First-principles data

HSE06 run on interstitial hydrogen close to the interface of o-Hf0.5Zr0.5O2(100) with amorphous Al2O3, 6.4 Å into the orthorhombic Hf0.5Zr0.5O2 from interface 1, bonded to 1 O at charge +1, bonded to 1 Hf + 2 Zr at charge -1 (remark: one site in one model; a metastable level; the H stays a proton, with its electrons on the stack's own atoms; this method missed its lab check; includes rebonding) finished: vertical level for charge 0 → -1 above the VBM of orthorhombic Hf0.5Zr0.5O2 = 5.67 eV, lattice relaxation energy following the vertical 0 → -1 transition = 3.05 eV, vertical level for charge -1 → 0 above the VBM of orthorhombic Hf0.5Zr0.5O2 = 0.56 eV, lattice relaxation energy following the vertical -1 → 0 transition = 2.06 eV, mass-weighted displacement ΔQ between charge states 0 and -1 = 4.9 amu^½ Å
HSE06 run on interstitial oxygen close to the interface of o-Hf0.5Zr0.5O2(100) with amorphous SiO2, 1.0 Å into the amorphous SiO2 from interface 2, bonded to 1 O at charge +2, bonded to 1 Hf + 1 Si at charge -2 (remark: one site in one model; a metastable level; includes a wider rearrangement of the stack; this method missed its lab check; includes rebonding) finished: vertical level for charge +1 → 0 above the VBM of orthorhombic Hf0.5Zr0.5O2 = 4.72 eV, lattice relaxation energy following the vertical +1 → 0 transition = 1.89 eV, vertical level for charge 0 → +1 above the VBM of orthorhombic Hf0.5Zr0.5O2 = 0.21 eV, lattice relaxation energy following the vertical 0 → +1 transition = 2.62 eV, mass-weighted displacement ΔQ between charge states +1 and 0 = 6.8 amu^½ Å